Computed values

Compound; Space group; System; Theory; Remark; Maximum zone-center phonon frequency (no LO-TO splitting) [cm-1]; expt.
InGaS2; P-6m2; (0001) biaxial strain, ε = +1.5%; optB88-vdW; without LO-TO splitting; 307; -
delta-NbN; -; at the lattice parameters of ZrN; PET-OMat-S (machine-learned potential); without LO-TO splitting; 206; -
MgZrAgTl; F-43m; -; PBE; without LO-TO splitting; 195; -
CaCdSSe; Pmm2; -; revPBE; without LO-TO splitting; 265; -
Bi2O2S; I4/mmm; at the lattice parameters of Bi2O2Se; PBEsol; without LO-TO splitting; 430; -
cubic diamond (C); -; -; CHGNet 0.3.0+D3(BJ) (machine-learned potential); without LO-TO splitting; 1030; highest zone-centre phonon 1332 cm⁻¹ (diamond, single crystal, T2g, Raman)
CsInCl2; Cmcm; -; PET-OMat-S (machine-learned potential); without LO-TO splitting; 151; -
CoPt2Ni; Cm; -; PET-OMat-S (machine-learned potential); without LO-TO splitting; 228; -
AgPtCu6; P-6m2; -; MACE-MPA-0 (machine-learned potential); without LO-TO splitting; 216; -
Pb2TlTaO6; Fm-3m; -; SevenNet-l3i5 (machine-learned potential); without LO-TO splitting; 802; -
InBN2; P3m1; -; LDA; without LO-TO splitting; 1155; -
Co3Cu4Pt; P3m1; -; SevenNet-0 (machine-learned potential); without LO-TO splitting; 247; -
MgInAlO4; R3m; pressurized to 4.5 GPa; PBE; without LO-TO splitting; 712; -
CsInS2; I-42d; -; PET-OMAD-S (machine-learned potential); without LO-TO splitting; 340; -
TaRe; Cmmm; -; LDA; without LO-TO splitting; 211; -
Cu2AgIn; F-43m; at the lattice parameters of Li2AgIn; vdW-DF-C09; without LO-TO splitting; 145; -
GeSi5; I-4m2; -2.25% biaxial strain in (001), no Poisson relaxation; GFN1-xTB (tight binding); without LO-TO splitting; 475; -
Ge3Sn3N8; Imm2; -; PET-MAD-S 1.6 (machine-learned potential); without LO-TO splitting; 845; -
Hg3Zn2S3Se2; Cm; -; Stillinger-Weber (force field); without LO-TO splitting; 426; -
Li2Be2CS; P4mm; -; PBE+D3(BJ); without LO-TO splitting; 734; -
α-quartz BeF2; -; -; PBEsol; without LO-TO splitting; 867; -
CsGeFI2; Pm; -; PET-MAD-S 1.6 (machine-learned potential); without LO-TO splitting; 539; -
hcp Ag; P63/mmc; -1% biaxial strain in the (0001) plane; SCC-DFTB (tight binding); without LO-TO splitting; 108; -
ZnSiN2; P3m1; +2.25% biaxial strain in the (0001) plane; PBE; without LO-TO splitting; 961; -